- cubic BaLaAuGa (F-43m, cubic): PBEsol formation energy from the elements -0.48 eV per atom
- tetragonal NaBaZr2O6 (P4/mmm, tetragonal): HSE06 formation energy from the elements -2.84 eV per atom
- TiPd (P21/m): MACE-MPA-0 (machine-learned potential) (remark: doubtful) formation energy from the elements -0.55 eV per atom
- orthorhombic TaPd5 (Cmmm, orthorhombic): HSE06 formation energy from the elements -0.53 eV per atom
- cubic ZrCuGa (F-43m, cubic): PBEsol formation energy from the elements -0.41 eV per atom
- In3GaBi4 (P-4m2): HSE06 formation energy from the elements -0.05 eV per atom
- K2SiH6 (P-3m1): rMS-RPBEl formation energy from the elements -0.13 eV per atom
- trigonal Hf3TiC2Ge2 (P3m1, trigonal): vdW-DF2 formation energy from the elements -0.71 eV per atom
- hexagonal LiVTe2 (P6_3/mmc, hexagonal): RPA@r2SCAN formation energy from the elements -0.66 eV per atom
- cubic LaAlF6 (Fm-3m, cubic): BEEF-vdW formation energy from the elements -3.95 eV per atom
- orthorhombic ZrTa2TiB4 (Pmm2, orthorhombic): PET-MAD-S 1.6 (machine-learned potential) formation energy from the elements -0.89 eV per atom
- Bi4As2Se3O (Cm): MACE-MPA-0 (machine-learned potential) formation energy from the elements -0.36 eV per atom
- rhombohedral Ti3WC3N (R3m, rhombohedral): r2SCAN+SOC (remark: doubtful: it includes the strain energy of another functional's geometry) formation energy from the elements -1.03 eV per atom
- orthorhombic Zn2Cd2SeTe3 (Amm2, orthorhombic): WC (remark: doubtful: it includes the strain energy of another functional's geometry) formation energy from the elements -0.41 eV per atom
- AuPt2Zn (I-4m2): SG4 formation energy from the elements -0.18 eV per atom
- monoclinic Cd5MgS4TeSe (Pm, monoclinic): rev-vdW-DF2 (remark: doubtful: it includes the strain energy of another functional's geometry) formation energy from the elements -0.73 eV per atom